Simulation summary

Calculations on ordered Si0.5Ge0.5 (space group Imm2, #44) (ε_[100] = -0.8%, uniaxial) with PET-MAD-S 1.6 (machine-learned potential) yield an energy relative to the unstrained cell of 0.539 meV/atom and a uniaxial stress, positive in tension of -1.019 GPa.

Calculations on MgBeZn2S4 (space group R3m) (+2.4% uniaxial strain along [1-100]) with PET-MAD-S 1.6 (machine-learned potential) yield an energy relative to the unstrained cell of 2.782 meV/atom and a uniaxial stress, positive in tension of 2.000 GPa.